First-principles data

Compound  System  Functional  Remark  Result
Mo(110) with no preadsorbed species  band of the symmetric Mo-F stretch of F bonded to three Mo (one mode per cell) at the reacting site before the step F* + SiF3* → SiF4 (earlier: SiF4 dissociates at its bond to F), simulation cell of 1.1 nm²  rev-vdW-DF2  not checked against measurements  infrared band strength per cell for out-of-plane polarisation 0.2 km/mol
Ru(0001) with no preadsorbed species  band of the C-H stretch of CH3 bonded to two Ru (the lower in wavenumber of 2 such; one mode per cell) at the reacting site after the step AlMe3 → AlMe2* + Me*, simulation cell of 1.0 nm²  rev-vdW-DF2  not checked against measurements; the product may have lower forms  infrared band strength per cell for out-of-plane polarisation 0.2 km/mol
α-cristobalite SiO2(101) with 4.9 single silanols per nm²  band of the umbrella of CH3 bonded to Hf (one mode per cell) at the reacting site after the step O-H* + Hf(MeCp)2Me(OMe) → O-Hf(MeCp)2Me* + MeOH, 1.6 nm² cell  DFT (PBEsol)  not checked against measurements; the product may have lower forms; rough, from few k-points  infrared band strength per cell, summed over the two in-plane axes 65 km/mol
otherwise H-terminated Si(110)  band of the Si-H stretch of SiH bonded to three Si (one mode per cell) beside the reacting site before the step SiH2Cl2(g) → SiHCl2* + H* (at two bonded surface atoms (bare Ge and bare Ge)), simulation cell of 1.3 nm²  DFT (PBEsol)  not checked against measurements  infrared band strength per cell for out-of-plane polarisation 9.3 km/mol
a-InGaZnO<sub>4</sub> surface at a coverage of 6.9 OH/nm²  band of the bend of OH bonded to Ga and In (mixed with the scissor of SiH2 bonded to two O; the 2nd highest in wavenumber of 5 such; one mode per cell) at the reacting site after the step O-SiH2(NEt2)* + H2O → O-SiH2(OH)* + HNEt2 (earlier: SiH2(NEt2)2 binds at O-H and loses NEt2 as HNEt2), simulation cell of 1.2 nm²  rev-vdW-DF2  not checked against measurements; one small patch, and a learned potential made the glass; the product may have lower forms  infrared band strength per cell for out-of-plane polarisation 1.8 km/mol
hydroxylated m-ZrO<sub>2</sub>(001) with 7.5 bridging OH/nm²  band of the Mo-O stretch of O bonded to Mo and Zr (one mode per cell) at the reacting site after the step O-H* + MoO2Cl2 → O-MoO2Cl* + HCl, simulation cell of 1.1 nm²  DFT (PBEsol)  not checked against measurements; the product may have lower forms  infrared band strength per cell for out-of-plane polarisation 15 km/mol
Ir(111) with no preadsorbed species  band of the rock of NH2 bonded to two Ir (2 modes per cell) at the reacting site after the step N2H4 → NH2* + NH2* (N2H4 dissociates at its N-N bond), simulation cell of 1.0 nm²  DFT (PBEsol)  not checked against measurements; the product may have lower forms  infrared band strength per cell for out-of-plane polarisation 0.0 km/mol
β-Si3N4(0001) with 6.0 NH2 and 6.0 NH per nm²  band of the symmetric C-H stretch of CH3 bonded to O (2 modes per cell) at the reacting site after the step N-H* + Si(nPr)(OMe)3 → N-Si(nPr)(OMe)2* + MeOH, 1.5 nm² cell  rev-vdW-DF2  not checked against measurements; the product may have lower forms  infrared band strength per cell for out-of-plane polarisation 28 km/mol
clean 2×1-reconstructed Si<sub>0.25</sub>Ge<sub>0.75</sub>(001) surface  band of the bend of SiH bonded to two Ge and Si (2 modes per cell) at the reacting site after the step AsH3(g) → AsH2* + H* (at the two atoms of one dimer (bare Si and bare Si)), simulation cell of 2.5 nm²  r2SCAN+rVV10  not checked against measurements; the product may have lower forms  infrared band strength per cell for out-of-plane polarisation 0.2 km/mol
a-HfO<sub>2</sub> surface at a coverage of 6.7 OH/nm²  band of the Hf-O stretch of O bonded to two Hf (mixed with the Hf-O stretch of OH bonded to two Hf; one mode per cell) at the reacting site before the step O-H* + O-HfCl3* → (O)2HfCl2* + HCl (earlier: HfCl4 binds at O-H and loses Cl as HCl), simulation cell of 1.2 nm²  r2SCAN+rVV10  not checked against measurements; one small patch, and a learned potential made the glass; less sure, as it couples to atoms that were held  infrared band strength per cell for out-of-plane polarisation 8.2 km/mol
(10-10) face of AlN whose topmost Al atoms each carry one NH<sub>2</sub> and whose topmost N atoms each carry one H  band of the bend of NH bonded to three Al (the 4th highest in wavenumber of 4 such; one mode per cell) at the reacting site after the step N-H* + HfCl4 → N-HfCl3* + HCl, simulation cell of 0.9 nm²  DFT (PBEsol)  not checked against measurements; the product may have lower forms  infrared band strength per cell for out-of-plane polarisation 4.4 km/mol
(0001)-oriented α-Al<sub>2</sub>O<sub>3</sub> with a bare surface  band of the antisymmetric Al-O stretch of O bonded to three Al and Mo (2 modes per cell) at the reacting site after the step MoCl5 → MoCl4* + Cl*, simulation cell of 1.4 nm²  rev-vdW-DF2  not checked against measurements; the product may have lower forms; less sure, as it couples to atoms that were held  infrared band strength per cell for out-of-plane polarisation 43 km/mol